First-principles data

interface of LaYO3 with Pb0.5Ba0.5HfO3 (substrate: Pb0.5Ba0.5HfO3(001)) / a dielectric-dependent hybrid with spin–orbit coupling (remark: this method failed a lab check: barrier for electrons) / electron barrier from the first layer into the second: -2.155 eV